DFT results

Crystal & Symmetry & Functional & Theoretical band gap [eV] \\
\hline
LiBaCd3P3 & R3m & hybrid DFT (HSE06) & 1.48 \\
IInTe & Cmc2_1, No. 36 & HSE06+D3 & 2.19 \\
Cl2F4N2O4 & P1, No. 1 & r²SCAN+D4 & 2.84 \\
GaH2N & P3m1, No. 156 & HSE06+D3 & 4.97 \\
Ag2Ba3Te4 & Cm, No. 8 & DD-RSH-CAM with spin-orbit coupling & 1.67 \\
BeCClY & Pmmn, No. 59 & HSE06+D3 & 0.39 \\
Na2LiGa3Te6 & I-42d & DD-r²SCANH with spin-orbit coupling & 2.68 \\
Na2O2Sn & P2_12_12_1, No. 19 & hybrid DFT (HSE06) & 3.18 \\
KPSn & R3m, No. 160 & hybrid DFT (HSE06) & 1.45 \\
AsRb & P2_12_12_1, No. 19 & hybrid DFT (HSE06) & 1.25 \\
Cl6Cu2Zr & P-3, No. 147 & hybrid DFT (HSE06) & 2.96 \\
CaI3NZr & P2_1/c, No. 14 & hybrid DFT (HSE06) & 2.33 \\
C3ClSe & Pma2, No. 28 & hybrid DFT (HSE06) & 2.51 \\
Cs3CuPdS4 & Cmc2_1, No. 36 & hybrid DFT (HSE06) & 1.28 \\
BaCaCl8 & C2/m, No. 12 & hybrid DFT (HSE06) & 4.20 \\
AlCl6Ga & P312, No. 149 & r²SCAN+rVV10 & 4.21 \\